Computed values

Formula & Symmetry & System & Theory & Remark & Result \\
\hline
In$_{3}$PSb$_{2}$(010) slab & #44 & 6.7 Å film & GGA-PBE & doubtful: it includes the strain energy of another functional's geometry & surface energy per unit area 0.40 J m-2 \\
Tl$_{3}$InGa$_{2}$C$_{3}$(10$\bar{1}$0) slab & #189 & 5.3 Å film & GGA-PBEsol & - & ionization energy 3.67 eV \\
Ga$_{5}$As$_{4}$Sb(11$\bar{2}$0) slab & #160 & 6.1 Å film & GGA-PBEsol & - & ionization energy 4.92 eV \\
Y$_{2}$ScAlN$_{4}$ & #8 & - & GGA-PBEsol & - & E$_{f}$ -1.55 eV atom⁻¹ \\
Co & - & (111) film, about 10 Å thick & revPBE & - & WF 4.96 eV \\
Ti$_{4}$HgPbC$_{2}$ & #187 & neutral Ti vacancy (V$_{Ti}$) (site 1 of 2), 32-atom cell & GGA-PBEsol & - & DOS within ~0.4 eV of E$_{F}$ 0.529 states/eV per atom \\
CoAl & #166 & - & GGA-PBEsol & - & a-axis lattice constant 2.678 Å; lattice parameter c 11.54 Å \\
MgZn$_{5}$O$_{6}$ & #156 & - & AM05 & - & electron effective mass m* 0.19 m_0 \\